Computed values

With r2SCAN-D4//ωB97X-D3(BJ), we obtain for the vapor-phase ligand metathesis of GeH4 with AlI3 giving GeH3I and AlHI2 (remark: not checked against measurements) a H(TS) − H(separated reactants) at 298 K on the singlet (S = 0) surface of 78.5 kJ mol⁻¹.
Calculations on the vapor-phase ligand metathesis of In(CH3)3 with SnCl4 giving In(CH3)2Cl and Sn(CH3)Cl3 with ωB97M-V//ωB97X-D3(BJ) (remark: not checked against measurements) yield a H(TS) − H(separated reactants) at 298 K on the singlet (S = 0) surface of 5.9 kJ mol⁻¹.
With ωB97M-V//ωB97X-D3(BJ), we obtain for the gas-phase abstraction Sb(N(CH3)2)3 + H → Sb(CH3NCH2)(N(CH3)2)2 + H2 (remark: this method missed its lab check on activation energies) an enthalpy of activation at 298 K (doublet pathway, from separated reactants) of 8.6 kJ mol⁻¹.
With PBE0-D3(BJ)//ωB97X-D3(BJ), we obtain for the vapor-phase ligand metathesis of MoH3Cl2 with SiH4 giving MoH4Cl and SiH3Cl (remark: not checked against measurements; the saddle lies below the separated products; a lower saddle may exist) an enthalpy of activation at 298 K (doublet pathway, from separated reactants) of 50.7 kJ mol⁻¹.
Calculations on the protolytic ligand substitution of IrCl3(g) with HN(CH3)2(g) that produces Ir(N(CH3)2)Cl2(g) and releases HCl(g) with PW6B95-D3(BJ)//ωB97X-D3(BJ) (remark: the same calculation in ωB97M-V missed its lab check on activation energies; strong spin-orbit coupling is left out) yield a H(TS) − H(separated reactants) at 298 K on the singlet (S = 0) surface of -0.9 kJ mol⁻¹.
With PW6B95-D3(BJ)//ωB97X-D3(BJ), we obtain for the gas-phase oxygen atom transfer reaction RhH(CO)3 + N2O → RhH(O)(CO)3 + N2 (remark: the same calculation in ωB97M-V missed its lab check on activation energies; part of the path wasn't followed, so the barrier may be higher; a far lower saddle may exist) a H(TS) − H(separated reactants) at 298 K on the singlet (S = 0) surface of 200.1 kJ mol⁻¹.
Calculations on the vapor-phase ligand metathesis of Sn(CH3)4 with Zn(C2H5)2 giving Sn(C2H5)(CH3)3 and Zn(C2H5)(CH3) with PW6B95-D3(BJ)//ωB97X-D3(BJ) (remark: not checked against measurements) yield a H(TS) − H(separated reactants) at 298 K on the singlet (S = 0) surface of 123.8 kJ mol⁻¹.
With r2SCAN-D4//ωB97X-D3(BJ), we obtain for the gas-phase reaction MoCp2 + Si(OH)(OSiH3)3 → MoH(OSi(OSiH3)3)Cp2 (second reactant: a molecular model of a lone silanol; surface modeled: silica) (remark: not checked against measurements) a H(TS) − H(separated reactants) at 298 K on the singlet (S = 0) surface of 3.2 kJ mol⁻¹.
Calculations on the gas-phase protolysis MoCp2Cl2 + CH3OH → Mo(CH3O)CpCl2 + CpH with r2SCAN-D4//ωB97X-D3(BJ) (remark: the same calculation in ωB97M-V missed its lab check on activation energies; spin-contaminated) yield a H(TS) − H(separated reactants) at 298 K on the singlet (S = 0) surface of 85.5 kJ mol⁻¹.
With ωB97M-V//ωB97X-D3(BJ), we obtain for the gas-phase abstraction Ni(Me-amd)2 + CH3 → Ni(CH3NC(CH2)NCH3)(Me-amd) + CH4 (Me-amd: N,N'-dimethylacetamidinate) (remark: this method missed its lab check on activation energies) an enthalpy of activation at 298 K (doublet pathway, from separated reactants) of 40.8 kJ mol⁻¹.
Calculations on the gas-phase abstraction Al(CH3CH(CH3)O)(CH3)2 + H → Al(CH3CH(CH3)O)(CH2)(CH3) + H2 with ωB97M-V//ωB97X-D3(BJ) (remark: this method missed its lab check on activation energies) yield an enthalpy of activation at 298 K (doublet pathway, from separated reactants) of 30.8 kJ mol⁻¹.
Calculations on the protonolysis reaction SiCl2I2(g) + HI(g) → SiClI3(g) + HCl(g) with PBE0-D3(BJ)//ωB97X-D3(BJ) (remark: the same calculation in ωB97M-V missed its lab check on activation energies) yield a H(TS) − H(separated reactants) at 298 K on the singlet (S = 0) surface of 149.4 kJ mol⁻¹.
Calculations on the abstraction reaction Cu(dmap)2 + CH3 -> Cu(CH3N(CH3)CHCH(CH3)O)(dmap) + CH4 (gas phase) (dmap: 1-dimethylamino-2-propoxide) with r2SCAN-D4//ωB97X-D3(BJ) (remark: the same calculation in ωB97M-V missed its lab check on activation energies) yield a H(TS) − H(separated reactants) at 298 K on the singlet (S = 0) surface of 101.1 kJ mol⁻¹.
With PBE0-D3(BJ)//ωB97X-D3(BJ), we obtain for the gas-phase oxidative-addition pathway from Ru(CH2CHCH2)2 + CH3OH to RuH(CH2CHCH2)2(CH3O) (remark: the same calculation in ωB97M-V missed its lab check on activation energies) a H(TS) − H(separated reactants) at 298 K on the singlet (S = 0) surface of 24.5 kJ mol⁻¹.
With PBE0-D3(BJ)//ωB97X-D3(BJ), we obtain for the gas-phase protonolysis SiH2(N(CH3)2)(OH) + H2O → SiH(N(CH3)2)(OH)2 + H2 (remark: the same calculation in ωB97M-V missed its lab check on activation energies) a H(TS) − H(separated reactants) at 298 K on the singlet (S = 0) surface of 105.9 kJ mol⁻¹.
With ωB97M-V//ωB97X-D3(BJ), we obtain for the gas-phase protolysis Ti(N(CH3)2)3Cp + N2H4 → Ti(N(CH3)2)2(NH2NH)Cp + HN(CH3)2 (remark: this method missed its lab check on activation energies) a H(TS) − H(separated reactants) at 298 K on the singlet (S = 0) surface of 65.4 kJ mol⁻¹.
With PBE0-D3(BJ)//ωB97X-D3(BJ), we obtain for the vapor-phase ligand metathesis of BCl2CH2CH3 with Zn(C2H5)2 giving BCl(CH2CH3)2 and Zn(C2H5)Cl (remark: not checked against measurements) a H(TS) − H(separated reactants) at 298 K on the singlet (S = 0) surface of 4.0 kJ mol⁻¹.
Calculations on the vapor-phase ligand metathesis of WH(CH3)5 with AlH3 giving WH2(CH3)4 and AlH2(CH3) with r2SCAN-D4//ωB97X-D3(BJ) (remark: not checked against measurements; the saddle lies below the separated products) yield a H(TS) − H(separated reactants) at 298 K on the singlet (S = 0) surface of -121.2 kJ mol⁻¹.
Calculations on the protonolysis reaction BF2CH3(g) + HF(g) → BF3(g) + CH4(g) with PBE0-D3(BJ)//ωB97X-D3(BJ) (remark: the same calculation in ωB97M-V missed its lab check on activation energies) yield a H(TS) − H(separated reactants) at 298 K on the singlet (S = 0) surface of 92.6 kJ mol⁻¹.
With PW6B95-D3(BJ)//ωB97X-D3(BJ), we obtain for Rh(hfac)(CO)2 + SiH2Cl2 → Rh(SiH2Cl)(hfac)Cl(CO)2 (gas phase, oxidative addition) (hfac: hexafluoroacetylacetonate) (remark: the same calculation in ωB97M-V missed its lab check on activation energies) a H(TS) − H(separated reactants) at 298 K on the singlet (S = 0) surface of 89.9 kJ mol⁻¹.
With PBE0-D3(BJ)//ωB97X-D3(BJ), we obtain for the gas-phase protolysis Ni(CH2CHCH2)Cp + CH3C(O)OH → Ni(CH3C(O)O)Cp + CH3CHCH2 (remark: the same calculation in ωB97M-V missed its lab check on activation energies; spin-contaminated; part of the path wasn't followed, so the barrier may be higher) a H(TS) − H(separated reactants) at 298 K on the singlet (S = 0) surface of 57.8 kJ mol⁻¹.
With r2SCAN-D4//ωB97X-D3(BJ), we obtain for the gas-phase protolysis Ga(C2H5)2F + HF → Ga(C2H5)F2 + C2H6 (remark: the same calculation in ωB97M-V missed its lab check on activation energies) a H(TS) − H(separated reactants) at 298 K on the singlet (S = 0) surface of 5.1 kJ mol⁻¹.
Calculations on the gas-phase oxidative-addition pathway from Co(CH2CHCH2)(CO)2 + CH3OH to CoH(CH2CHCH2)(CH3O)(CO)2 with CCSD(T)//ωB97X-D3(BJ) (remark: the same calculation in ωB97M-V missed its lab check on activation energies; a large T1 diagnostic; its basis overbinds saddles with such heavy atoms, so the barrier is probably too low) yield a H(TS) − H(separated reactants) at 298 K on the singlet (S = 0) surface of 106.9 kJ mol⁻¹.
Calculations on the protonolysis reaction RuCl4(g) + N2H4(g) → Ru(NH2NH)Cl3(g) + HCl(g) with r2SCAN-D4//ωB97X-D3(BJ) (remark: the same calculation in ωB97M-V missed its lab check on activation energies; the saddle lies below the separated products; a ground state's spin is unsure) yield an enthalpic barrier at 298 K from infinitely separated reactants along the triplet reaction path of -85.6 kJ mol⁻¹.